ZnAl2GeN4 (I-42m) | r2SCAN | surface energy of the most stable (001) termination 2.065 J/m²
MnPd6Bi (P4/mmm), face: (0 0 1) | r2SCAN | surface energy of the most stable (001) termination 0.71 J/m² | work function of the most stable (001) termination 3.90 eV
Sc4InN3 (P63/mmc), face: (0 0 1) | r2SCAN | surface energy of the most stable (001) termination 1.04 J/m² | work function of the most stable (001) termination 4.36 eV
CaAgSeF (P4/nmm) | r2SCAN+rVV10 | surface energy of the most stable (001) termination 0.876 J/m²
IrAl3 (P63/mmc), face: (0 0 1) | r2SCAN | surface energy of the most stable (001) termination 1.39 J/m² | work function of the most stable (001) termination 4.46 eV
Pt7Sb3 (I4/mmm), face: (0 0 1) | r2SCAN | surface energy of the most stable (001) termination 0.14 J/m² | work function of the most stable (001) termination 4.30 eV
ordered Sc1.5In0.5N (P63/mmc), face: (0 0 1) | r2SCAN | surface energy of the most stable (001) termination 1.03 J/m² | work function of the most stable (001) termination 4.38 eV
SrSb2 (C2/m), face: (0 0 1) | r2SCAN+rVV10 | surface energy of the most stable (001) termination 0.38 J/m² | work function of the most stable (001) termination 3.83 eV